Computed values

With r2SCAN+rVV10 with HSE06 band edges, we obtain for BaSi2O5 (100) covered by Ta (110), fit 2 (remark: this method failed a lab check: a barrier's change between two metals on one substrate) an E_c − E_F at the interface of 1.44 eV and an E_F − E_v at the interface of 5.24 eV.
Calculations on Sc2O2S (0001) covered by Ag (111) with r2SCAN+rVV10 with HSE06 band edges (remark: this method failed a lab check: a barrier's change between two metals on one substrate) yield an E_c − E_F at the interface of 0.964 eV and an E_F − E_v at the interface of 2.28 eV.
Calculations on SiB3 (110) covered by Rh (111) with r2SCAN+rVV10 with HSE06 band edges (remark: this method failed a lab check: a barrier's change between two metals on one substrate) yield an E_c − E_F at the interface of 0.900 eV and an E_F − E_v at the interface of 1.29 eV.
Calculations on Pm-3m SrTl(100) on I-42d CuPN2(110), fit 3 with r2SCAN+rVV10 with HSE06 band edges (remark: this method failed a lab check: a barrier's change between two metals on one substrate) yield an E_c − E_F at the interface of 2.13 eV and an E_F − E_v at the interface of 1.16 eV.
With r2SCAN+rVV10 with HSE06 band edges, we obtain for P63/mmc Zr(10-10) on Cmcm CaSO4(001) (remark: this method failed a lab check: a barrier's change between two metals on one substrate) an E_c − E_F at the interface of 2.48 eV and an E_F − E_v at the interface of 5.74 eV.
With r2SCAN+rVV10 with HSE06 band edges, we obtain for CaMg2N2 (0001) covered by SrAg5 (10-10) (remark: this method failed a lab check: a barrier's change between two metals on one substrate) an E_c − E_F at the interface of 2.54 eV and an E_F − E_v at the interface of 0.766 eV.
Calculations on the Cu (110)/ML arsenene contact with r2SCAN+rVV10 with HSE06 band edges (remark: this method failed a lab check: a barrier's change between two contacts, against spectra) yield an E_c − E_F at the interface of 0.591 eV and an E_F − E_v at the interface of 1.51 eV.
Calculations on the NiAl (110)/ML PdS2 contact with r2SCAN+rVV10 with HSE06 band edges (remark: the sheet didn't stay whole; this method failed a lab check: a barrier's change between two contacts, against spectra) yield an E_c − E_F at the interface of 0.693 eV and an E_F − E_v at the interface of 1.54 eV.